DFT results

With PBEsol, we obtain for Mo5NbRh2 (P-4m2) an elastic modulus C<sub>33</sub> of 466.0 GPa, an elastic modulus C<sub>44</sub> of 73.87 GPa, a Poisson's ratio (Hill) of 0.330, a longitudinal sound velocity v<sub>l</sub> (polycrystalline) of 6.202 km s⁻¹, a transverse elastic wave velocity in the polycrystal of 3.123 km s⁻¹ and a Debye temperature from elastic wave velocities of 420.6 K.

With WC, we obtain for Ca<sub>3</sub>IrAl<sub>3</sub>Si<sub>2</sub> (P-62m) (remark: doubtful) an electronic DOS in a window of about ±0.2 eV centered on the Fermi energy of 0.680 states/eV per atom.